Q: What does r²SCAN give for Zn2MgTeO6 (C2/c)?
A: The per-axis rms displacement of Mg atoms from equilibrium at 298 K is 0.076 Å, the per-axis rms displacement of Zn atoms from equilibrium at 298 K is 0.079 Å, the per-axis rms displacement of Te atoms from equilibrium at 298 K is 0.057 Å and the per-axis rms displacement of O atoms from equilibrium at 298 K is 0.080 Å.

Task: estimate the GGA-PBEsol result for delta-gadolinium pyrosilicate (Pnma).
Answer: electronic part of the relative permittivity (ε_el) 3.53, ionic part of the relative permittivity 7.59, index of refraction (n) 1.88, birefringence Δn 0.017, below-gap reflectance 0.093 and electronic contribution to the polarizability 15.7 Å³ per formula unit

Task: estimate the r²SCAN result for Cu3VTe2Se2 (Cmm2) (at 600 K).
Answer: phonon frequency below which 50% of the heat is carried for a grain size of 100 nm 41 cm-1 and phonon frequency below which 90% of the heat is carried for a grain size of 100 nm 79 cm-1

Task: estimate the r²SCAN result for Ge2Ta2O7 (Cmc2_1) (remark: has imaginary modes).
Answer: largest imaginary phonon frequency -184 cm-1 and maximum phonon frequency 923 cm-1

Q: What does r2SCAN+U give for Cr4OF11 (C2) (at 300 K)?
A: The force from third-order IFCs as % of that from second-order IFCs at classical thermal displacements is 17, the percent of heat-carrying phonon scattering due to four-phonon processes is 6 and the off-diagonal contribution to lattice thermal conductivity in percent is 6.

Q: What does r2SCAN+SOC give for electrons in La2HfN2S2 (I4/mmm) (remark: The undoped crystal's own electrons and holes change the coefficient by 10 μV/K or more up to 10¹⁸ per cm³ at 900 K, and the second set's often at heavier doping and lower temperature too. Those values hang on the gap, and on giving electrons and holes the same relaxation time. r2SCAN usually makes a gap too narrow. HSE06 gives these bands a gap of 1.62 eV)?
A: The thermoelectric power (TEP) at 600 K with doping of 1e+18 per cubic centimetre is -566 μV K⁻¹, the thermoelectric power (TEP) at 600 K with doping of 1e+19 per cubic centimetre is -370 μV K⁻¹, the thermoelectric power (TEP) at 600 K with doping of 1e+20 per cubic centimetre is -188 μV K⁻¹ and the thermoelectric power (TEP) at 600 K with doping of 1e+21 per cubic centimetre is -80 μV K⁻¹.

Q: What does r2SCAN+SOC give for electrons in NH4In(HPO3)2 (P63mc)?
A: The highest power factor normalised by the relaxation time at room temperature is 4.6 ×10¹⁰ W/(m K² s), the highest power factor normalised by the relaxation time at 600 K is 13 ×10¹⁰ W/(m K² s) and the highest power factor normalised by the relaxation time at 900 K is 22 ×10¹⁰ W/(m K² s).

Task: estimate the r²SCAN result for IrScBa3O6 (R-3c).
Answer: wavenumber ν̃ of the most intense IR line 387 cm-1, I_IR of the strongest band 2073 km/mol, total IR intensity 7373 km/mol and ω_LO,max 596 cm-1

Task: estimate the r2SCAN+rVV10 result for TbKGeS4 (P2_1).
Answer: rms displacement of Ge along the a axis at 298 K 0.092 Å, r.m.s. amplitude of vibration of germanium parallel to the b axis at 298 K 0.101 Å, Ge c-axis RMS displacement at 298 K 0.107 Å, rms displacement of S along the a axis at 298 K 0.108 Å, r.m.s. amplitude of vibration of sulfur parallel to the b axis at 298 K 0.121 Å and S c-axis RMS displacement at 298 K 0.114 Å

Q: What does r²SCAN give for Cr2MnSe2S2 (F-43m)?
A: The vibrational free energy at 50 K is 39 meV atom⁻¹, the vibrational free energy at 100 K is 36 meV atom⁻¹, the vibrational free energy at 200 K is 22 meV atom⁻¹, the vibrational free energy at 298 K is -3 meV atom⁻¹, the vibrational free energy at 600 K is -120 meV atom⁻¹ and the vibrational free energy at 1000 K is -334 meV atom⁻¹.

Q: What does r2SCAN+SOC give for p-type transport in ScBiAg2S4 (P2/m) (remark: The undoped crystal's own electrons and holes change the coefficient by 10 μV/K or more up to 10¹⁸ per cm³ at 900 K, and the second set's often at heavier doping and lower temperature too. Those values hang on the gap, and on giving electrons and holes the same relaxation time. r2SCAN usually makes a gap too narrow. HSE06 gives these bands a gap of 1.15 eV)?
A: The thermoelectric power (TEP) at room temperature with doping of 1e+18 per cubic centimetre is 370 μV K⁻¹, the thermoelectric power (TEP) at room temperature with doping of 1e+19 per cubic centimetre is 190 μV K⁻¹, the thermoelectric power (TEP) at room temperature with doping of 1e+20 per cubic centimetre is 112 μV K⁻¹ and the thermoelectric power (TEP) at room temperature with doping of 1e+21 per cubic centimetre is 52 μV K⁻¹.

Task: estimate the r2SCAN+U result for TiCrLaCaO6 (Pc).
Answer: energy above the ground-state hull 2 meV atom⁻¹ and D_calc 5.40 g/cm3